Task: estimate the r2SCAN with HSE06 band edges result for Re on Y's site in YAG (Y3Al5O12) (Ia-3d).
Answer: ZPL (e⁻ capture at q = +2) 3.60 eV, lattice relaxation energy for electron capture by the +2 charge state 0.83 eV, mean phonon energy ħω for electron capture at q = +2 79 meV, HR factor S, lower limit (e⁻ capture, charge state +2) 10.5, classical electron capture barrier for charge state +2 2.32 eV and photoluminescence linewidth at room temperature for recombination of a conduction-band electron with the defect in charge state +2 0.63 eV

Q: What does r2SCAN with HSE06 band edges give for a substitutional iron impurity at the niobium site (Fe_Nb) in B-Nb₂O₅ (remark: a charge may not be stable; this method missed its lab check on levels)?
A: The ZPL (e⁻ capture at q = 0) is 2.29 eV, the lattice relaxation energy for electron capture by the 0 charge state is 0.93 eV, the mean phonon energy ħω for electron capture at q = 0 is 83 meV, the HR factor S, lower limit (e⁻ capture, charge state 0) is 11.2, the classical electron capture barrier for charge state 0 is 0.50 eV and the photoluminescence linewidth at room temperature for recombination of a conduction-band electron with the defect in charge state 0 is 0.68 eV.

Q: What does r2SCAN with HSE06 band edges give for a substitutional gold impurity at the magnesium site (Au_Mg) in ordered Mg₀.₅Zn₀.₅O (Pmc2₁, #26) (ordered phase of the alloy) (remark: this method missed its lab check on levels)?
A: The E_ZPL (hole capture, initial charge -1) is 2.19 eV, the reorganization energy for hole capture by the q = -1 defect is 0.66 eV and the classical hole capture barrier (q = -1) is 0.87 eV.

Q: What does HSE give for palladium in an interstitial position (Pdᵢ) in ordered Hf₀.₅Zr₀.₅O₂ (P2₁, #4) (ordered phase of the alloy) (remark: a lower state may be missing; this method missed its lab check on levels)?
A: The E_ZPL (hole capture, initial charge 0) is 2.94 eV, the reorganization energy for hole capture by the q = 0 defect is 1.65 eV, the mean phonon energy of the q → q + 1 hole-capture transition with q = 0 is 42 meV, the classical hole capture barrier (q = 0) is 0.25 eV, the free-to-bound emission peak (radiative hole capture, initial q = 0) is 1.29 eV and the PL FWHM (300 K, hole capture, initial charge 0) is 0.75 eV.